Simulation summary

formula & symmetry & case & method & result & measured \\
\hline
(112̄0) Ag₆Cu surface & R3̄ & 11.2-Å-thick slab & PET-OMAD-S (machine-learned potential) & specific surface energy 1.27 J m-2 & - \\
lithium ozonide (LiO₃) & Imm2 & (100) slab, 4.1-Å-thick slab & MS1 & DOS near EF (about ±0.2 eV) 0.697 states/eV per atom & - \\
zirconium trisulphide (ZrS₃) & P2₁/m & point defect Cd_{Zr}, 1 out of 8 & HSE06+D3(BJ) & calculated largest gap near EF 1.244 eV; calculated highest occupied to lowest unoccupied eigenvalue gap 0.361 eV & undoped ZrS3 (ZrSe3 type, P21/m): optical gap = 2.2 eV (optical absorption) \\
(112̄0) Pb₂CGe surface & R3m & 6.1-Å-thick slab & r²SCAN+D3(BJ) & E_vac − EF 3.25 eV & - \\